Computed values

compound & space group & theory & theoretical density [g cm⁻³] & decomposition energy (negative if stable) [meV/atom] & E$_{coh}$ [eV atom⁻¹] \\
\hline
Li2AgTaO4 & P2/c & r²SCAN & 7.04 & 107 & 5.36 \\